DFT results

We ran PBE0@PBE on K$_2$SeBr$_6$ (No. 225) (under biaxial strain of +1% in the (001) plane) and found that its calculated minimum direct band gap is 3.683 eV.
When CaPbF4 (R-3m) (+1% biaxial strain in the (0001) plane) is calculated with DFT (PBE), the calculated minimum direct band gap is 4.973 eV.
When MgHgAs$_2$O$_7$ (No. 5) is calculated with HSE06@PBE, the calculated minimum direct band gap is 3.498 eV.
We ran r2SCAN meta-GGA on ScGa2AlN4 (P3m1) (+1.2% biaxial strain in the (0001) plane) and found that its calculated minimum direct band gap is 2.688 eV.